Simulation summary

transition-state theory on HSE06-D3(BJ)//r²SCAN+rVV10 run on H/Ge(001)-(2×1), reaction GaCH3(g) + H* → GaH(CH3)* (insertion in a surface bond) at a surface Sn atom next to Ge, A = 2.56 nm² per surface cell (remark: not checked against measurements) finished: log10 of the rate of crossing the barrier in s⁻¹ (from the gas at 1 Torr, per free site, 300 °C) = 2.7, log10 of the rate of crossing the barrier in s⁻¹ (from the gas at 1 Torr, per free site, 400 °C) = 2.6, log10 of the rate of crossing the barrier in s⁻¹ (from the gas at 1 Torr, per free site, 500 °C) = 2.6, log10 of the rate constant of crossing the barrier in s⁻¹ (from the adsorbed state, 300 °C) = 8.4, log10 of the rate constant of crossing the barrier in s⁻¹ (from the adsorbed state, 400 °C) = 8.9, log10 of the rate constant of crossing the barrier in s⁻¹ (from the adsorbed state, 500 °C) = 9.3
r²SCAN+rVV10 run on SiO2(101) (α-cristobalite, 4.9 single silanols/nm²), reaction Ga-O-H* + Zr(NMe2)4 → Ga-O-Zr(NMe2)3* + HNMe2 (next cycle's ligand exchange; following O-H* + GaMe3 → O-GaMe2* + CH4 and then O-GaMe2* + H2O → O-GaMe(OH)* + CH4 and then O-GaMe(OH)* + H2O → O-Ga(OH)2* + CH4; the grafted Ga is bonded to one O and one OH of the surface), in-plane supercell area of 1.63 nm² (remark: other bonds change too; the starting surface has a lower form) finished: H-N distance at the transition state (a bond that the reaction forms) = 1.52 Å, Zr-O distance at the transition state (a bond that the reaction forms) = 2.16 Å, O-H distance at the transition state (a bond that the reaction breaks) = 1.09 Å, Zr-N distance at the transition state (a bond that the reaction breaks) = 2.20 Å, lower bound on the transition state's imaginary frequency = 580 cm-1
HSE run on boron nitride (BN) (space group F-43m), H-C pair (H_i–C_B), charge +1, spin 1/2, about C3v symmetry, nucleus: B with 4 N at 1.53 to 1.57 Å, 3.0 Å from the atom with the most spin, mean of 3 alike finished: quadrupole coupling eQVzz/h of ¹¹B = -0.36 MHz, field-gradient asymmetry η = 0.20, net spin on the atom (in its Voronoi cell) = -0.001 electrons, net s spin on the atom (in its PAW sphere) = -0.001 electrons, net p spin on the atom (in its PAW sphere) = -0.004 electrons
r²SCAN+rVV10 run on (111)-oriented silicon in which every top surface atom carries one H atom, etch step (*Si)GeH2(OH) + H(g) → *Si• + GeH3(OH)(g) (H• breaking the last Ge-Si back bond, from the Ge side), simulation cell of 1.15 nm² finished: change in the cell's outward dipole (at the transition state, from the surface before the step) = 0.28 e Å, Hirshfeld charge of the reacting Si atom (at the transition state) = 0.01 e, Hirshfeld charge of the reacting Ge atom (at the transition state) = 0.26 e, Hirshfeld charge of the reacting H atom (at the transition state) = -0.02 e, change in the cell's outward dipole (after the step, with any gaseous product gone, from the surface before the step) = 0.17 e Å
r²SCAN+rVV10//rev-vdW-DF2 run on elementary step Si2H6* → 2 SiH3* on a CoSi2(111) slab with Si termination and 6.3 CH2CHCH2/nm² precoverage, in-plane cell area 1.12 nm² (remark: the same calculation in rev-vdW-DF2 missed its lab check on clean surfaces' barriers; the surface itself rearranges; the layer rearranges into a higher form than its reference, and a lower one may exist; the search may have missed a lower arrangement of the layer; no saddle, and the path may rise further) finished: energy of the proposed path's top above the separately adsorbed products = 1.99 eV
r²SCAN on HSE06 geometries run on wurtzite aluminium nitride (space group P63mc), H-Sc pair (H_i–Sc_Al), charge 0, spin 1/2, about Cs symmetry, nucleus: N with 4 Al at 1.89 to 1.93 Å and 1 H at 2.09 Å, 2.09 Å from the atom with the most spin, mean of 2 alike (remark: this charge is never the stable one; in a test radical the isotropic part was over 25% off the all-electron value) finished: isotropic ¹⁴N hyperfine coupling a = 13.7 MHz, axial ¹⁴N hyperfine coupling b (A∥ = a + 2b) = 3.99 MHz
r²SCAN run on non-crystalline In–Ga–Zn oxide with [In]:[Ga]:[Zn] = 3:1:1, O atom (bonded to 4 In; 3.13 Å from the defect) at an O vacancy (charge 0; the missing O was bonded to 2 In and 1 Ga; nearest metals In at 1.4 Å, Ga at 1.8 Å, In at 2.9 Å, In at 3.3 Å and Zn at 3.5 Å) (remark: such values missed their lab check; a learned potential made the glass; includes a lasting rearrangement of the glass) finished: quadrupole coupling C_Q of ¹⁷O = 2.39 MHz, field-gradient asymmetry η = 0.51
r²SCAN run on Ru (space group P63/mmc), Ar trapped at a vacancy, Ar next to 12 Ru finished: shortest Ar-Ru distance = 2.73 Å, distance of Ar from the nearest ideal Ru site (a vacated one) = 0.00 Å
r²SCAN+rVV10 run on Al_6 cluster on the hydroxylated (-111) surface of monoclinic HfO2 with 2.3 nm⁻² terminal OH and 2.3 nm⁻² bridging OH (remark: this method missed its lab check; reactions weren't searched for, so a lower one may exist) finished: energy of a form that breaks surface bonds, relative to the lowest intact form = -0.82 eV
HSE06 on r²SCAN geometries run on amorphous In-Zn-O with In:Zn = 2:1, O atom (bonded to 3 In and 1 Zn at 1.96 to 2.44 Å), quenched structure 3, no defects (remark: such values missed their lab check; a learned potential made the glass; the sign means little, as η is near 1) finished: quadrupole coupling C_Q of ¹⁷O = -3.38 MHz
r²SCAN run on Si2N2O (space group Cmc21), (110) surface, sinoite structure, axes c < b < a, 18.7 Å slab, relaxed in the 1×1 cell, cut between atomic planes 1.47 Å apart, with N outermost on both sides, for the outermost N atom finished: outward displacement from the bulk site = -0.05 Å, lateral displacement from the bulk site = 0.10 Å, Bader charge = -2.20 e, shortest N-Si distance = 1.598 Å
r²SCAN on HSE06 geometries run on wurtzite gallium mononitride (space group P63mc), Si-Fe pair (Si_Ga–Fe_Ga), charge +1, spin 5/2, about C1 symmetry, nucleus: Ga with 4 N at 1.94 to 1.96 Å, 3.19 Å from the atom with the most spin (remark: the isotropic part lacks core polarization; in a test radical the isotropic part was over 25% off the all-electron value) finished: isotropic ⁶⁹Ga hyperfine coupling a = 7.57 MHz, axial ⁶⁹Ga hyperfine coupling b (A∥ = a + 2b) = 1.13 MHz
r²SCAN+rVV10 run on amorphous carbon-doped silicon oxide (SiCOH) with a methyl/Si molar ratio of unity (represented by Si22C22O33H66), reaction Si-O + CH3OH → Si-OCH3 + H-O of one molecule with one Si-O bond, site selected for a low-lying product state, Si–O distance 1.63 Å, first shell of 4 O for the attacked Si and 2 Si for the leaving O, Si–O–Si = 128° (remark: this method missed its lab check on reaction energies; the glass is a bond-switching model) finished: reaction energy (from the free gas and the empty glass, negative if favourable) = -0.46 eV
LAK on r²SCAN geometries run on amorphous In-Zn-O with In:Zn = 5:1, In atom (bonded to 5 O; to 6 O without the defect; 2.26 Å from the defect) at an O vacancy with one H 2.8 Å away (charge -1; as H on metal; the missing O was bonded to 3 In; the metals nearest to the vacant site are In at 1.5 Å, In at 1.9 Å, In at 2.3 Å, In at 2.8 Å and In at 3.4 Å) (remark: such values missed their lab check, which had only other elements; a learned potential made the glass; metals trap two of the electrons, and in HSE06 such forms are almost never as stable as charge +1) finished: quadrupole coupling C_Q of ¹¹⁵In = -136 MHz
r²SCAN run on monoclinic ZrO2 (space group P21/c), Hf on Zr's site next to La on Zr's site, charge -1 finished: Bader charge of O (one atom 1.0 Å from the defect's centre) = -1.35 e, Bader charge of O (one atom 2.1 Å from the defect's centre) = -1.31 e, Bader charge of O (one atom 2.4 Å from the defect's centre) = -1.31 e, Bader charge of O (one atom 2.5 Å from the defect's centre) = -1.30 e, Bader charge of O (one atom 2.8 Å from the defect's centre) = -1.36 e, Bader charge of O (mean over 2 atoms 3.0 Å from the defect's centre) = -1.35 e
r²SCAN+rVV10 run on clean InN(10-10), neutral S atom on N's site, 1.61 nm² cell finished: mean length of the S atom's bonds to the host (in the top atomic layer) = 2.52 Å, mean length of the S atom's bonds to the host (in the second atomic layer) = 2.54 Å, mean length of the S atom's bonds to the host (in the third atomic layer) = 2.53 Å, mean length of the S atom's bonds to the host (in the fourth atomic layer) = 2.50 Å, mean length of the S atom's bonds to the host (in the sixth atomic layer) = 2.49 Å
LDA run on polar orthorhombic (Pca21) ZrO2 with Sc on 6.25% of the cation sites and W on 3.12% of the cation sites, stress-free, one quasi-random Zr29Sc2WO64 cell, uniform polarization reversal through the tetragonal structure (remark: not checked against measurements) finished: switching barrier = 36.4 meV per formula unit, energy of the reversed state relative to the start, with the dopants left in place = -1.2 meV per formula unit, spontaneous polarization (half the charge switched along c) = 56.3 μC/cm²
ωB97M-V/C-PCM//B3LYP-D4 run on aqueous cleavage of the Sn-O bond of Sn(OH)3-OGa(OH)2(H2O) (a cluster model of an oxide of In, Ga, Zn or Sn, such as IGZO or ITO) by acid hydrolysis with H3O⁺, with 3 extra water molecules treated explicitly, 1 mol L⁻¹ etchant, via hydrolysis (remark: this method missed its lab check; the change with temperature is unreliable; the metal has fewer neighbors than in many solids, so may react far more easily than its film; the metal may hold too few waters; ωB97M-V's barriers on metals are below measured ones; forms with a further bridge, which can be much lower, were left out) finished: log10 of the Eyring rate per bond in s⁻¹ (80 °C, 1 mol/L of etchant) = 4.5, log10 of the Eyring rate per bond in s⁻¹ (160 °C, 1 mol/L of etchant) = 5.8
r²SCAN ΔSCF run on non-crystalline In–Ga–Zn oxide with [In]:[Ga]:[Zn] = 5:1:3, random atom, without defects (remark: not checked against measurements; a learned potential made the glass) finished: core-level O 1s binding-energy shift (relative to its element's mean in the defect-free film, highest of 48 sites) = 0.82 eV, scatter (1σ) of the core-level O 1s binding-energy shift (over 48 sites) = 0.35 eV, core-level O 1s binding-energy shift (relative to its element's mean in the defect-free film, mean over the 6 sites where it's bonded to 2 In and 1 Ga) = 0.13 eV, core-level O 1s binding-energy shift (relative to its element's mean in the defect-free film, mean over the 5 sites where it's bonded to 2 In and 1 Zn) = -0.50 eV, core-level O 1s binding-energy shift (relative to its element's mean in the defect-free film, mean over the 10 sites where it's bonded to 2 In and 2 Zn) = 0.03 eV
r²SCAN run on Ge-doped InSb (F-43m, 4.5×10²⁰ cm⁻³, 3.12% of Sb sites substituted), periodic doping, neutral charge state, lattice vectors held at pristine r2SCAN+rVV10 values, SOC off (remark: not checked against measurements) finished: Fermi level below the valence band edge (undoped host with as many holes in rigid bands) = 0.200 eV, density of states at the Fermi level (undoped host with as many holes in rigid bands) = 3.6e+21 per eV per cm³
DD-r²SCAN run on antiferrodistortive strontium titanium trioxide, Ir atom occupying a Ti lattice site, spin magnetic moments of 2 and 1 μB in charge states +1 and 0, respectively (remark: depends on the cell's size; may include a distortion of the host itself) finished: mass-weighted displacement ΔQ between the charge states (+1/0) = 1.55 amu^½ Å, largest displacement of an atom between the charge states (+1/0) = 0.08 Å
r²SCAN+rVV10 run on ZnSnO3 (amorphous), reaction Sn-O + NH3 → Sn-NH2 + H-O of one molecule with one Sn-O bond, attack at Sn in 6-fold O coordination, breaking a typical 2.06 Å bond to O, which has 2 Zn and 2 Sn nearest neighbors and bond angles of 91°, 98° and 104° with that bond (remark: this method missed its lab check on reaction energies; a learned potential made the glass; other bonds change too; the search is unsure in glasses with a metal; the attacked bond doesn't fully break; includes a lasting rearrangement of the glass) finished: free energy of reaction (each gas at 1 bar, 25 °C) = 1.99 eV, free energy of reaction (each gas at 1 bar, 400 °C) = 2.67 eV, free energy of reaction (each gas at 1 bar, 900 °C) = 3.55 eV
ωB97M-V/SMD//B3LYP-D4 run on fifth intermediate in the aqueous cleavage of the Si-O bond of SiF3-OSiH3 (a cluster model of SiO2) by NH2OH (by its O), 3 further explicit waters, etchant at 1 mol/L, associative path; at this point: adduct finished: Si-O Wiberg bond order (bond to the leaving group) = 0.39, intrinsic atomic orbital charge on the central Si = 1.94 e, intrinsic atomic orbital charge on the leaving O = -0.84 e
r²SCAN+rVV10 run on isolated slab with 8 metal-atom layers built from bulk P42/nmc Hf0.5Zr0.5O2 in the (100) orientation, indices in the a, b, c = 3.6, 3.6, 5.2 Å setting, Hf/Zr alternating plane by plane, after adsorption of 3 NH3 per side per 37 Å² cell (remark: not checked against measurements; the bare film is only metastable; some molecules are loosely bound and turn easily; sensitive to the arrangement of H) finished: change in ionisation energy from the bare film (from the bulk band edge, mean of both faces) = -1.72 eV